La$_{3}$Al (space group #221) | PBEsol with the coupling to phonons | Sommerfeld constant γ 33.50 mJ/(mol K²)
Pd$_{4}$Cu$_{2}$AgH$_{3}$ (space group #107) | PBEsol with the coupling to phonons | Sommerfeld constant γ 6.74 mJ/(mol K²)